[PBEsol] monoclinic In2Cu2Sr2Se3S3 (Cm): computed band gap Eg = 0.35 eV
[HSE06] W3Al8, (100) film, about 13 Å thick ({320} on the underlying tetragonal axes), with Cu for the outermost Al: computed band gap Eg = 0.00 eV
[HSE06] Heusler AlPd2Sc (Fm-3m): computed band gap Eg = 0.00 eV
[rev-vdW-DF2] triclinic Re2SSe2Te (P-1), two-dimensional structure, 2 layers thick: computed band gap Eg = 1.07 eV
[mBEEF] Ta2VW3 (P4/mmm): computed band gap Eg = 0.00 eV
[HSE06] KCO2H (Cmcm), (010) surface, 10.2 Å film: computed band gap Eg = 5.86 eV
[PBEsol] monoclinic AuIrRhRuMg4 (P2/m): computed band gap Eg = 0.00 eV
[HSE06] rhombohedral AlPdMgBa (11-20) surface (R3m), film thickness 8.9 Å: computed band gap Eg = 0.00 eV
[r2SCAN] Nb12BiSb3 (Fm-3): computed band gap Eg = 0.00 eV
[TASK] monoclinic BiSBr (bismuth thiobromide) (P21/m), two-dimensional structure, 1-layer slab: computed band gap Eg = 2.77 eV; vs experiment: bulk BiSBr (Pnma): optical gap 1.96 eV (optical absorption)
[PBEsol] monoclinic Pd2GeO6 (C2/m), two-dimensional structure, 2 layers thick: computed band gap Eg = 1.40 eV
[HSE06] orthorhombic InAg2Mg8 (Imm2): computed band gap Eg = 0.00 eV